Crystal, Case, Theory, Remark, Thermodynamic charge-state transition energy (+2/+1) measured from the valence band top of amorphous InGaZnO4 [eV]
Fe on Ga's site with added H near the interface of amorphous SiO2 on amorphous InGaZnO4 (model 2), 4.1 Å into the amorphous InGaZnO4 from interface 1, DFT (r2SCAN), one site in one model; the glass itself may hold the carrier; an unsure charge correction; the same calculation in HSE06 missed its lab check, 0.71